DFT results

Within DFT-PBEsol, Co4CuAl5 (space group P4/mmm) is found to have a lowest optical phonon at the zone centre (negative if imaginary) of 102.6 cm⁻¹.